Calculated properties

With r2SCAN meta-GGA, we obtain for amorphous InGaZnO4 of low density (4.75 g/cm³) (remark: a learned potential made the glass) a fraction of gallium atoms in 4-fold coordination of 90 % and a fraction of gallium atoms in 5-fold coordination of 10 %.
With r2SCAN meta-GGA, we obtain for amorphous In-Ga-Zn-O (In:Ga:Zn = 2:1:2) (remark: a learned potential made the glass) a fraction of gallium atoms in 4-fold coordination of 64 %, a fraction of gallium atoms in 5-fold coordination of 34 % and a fraction of gallium atoms in 6-fold coordination of 2 %.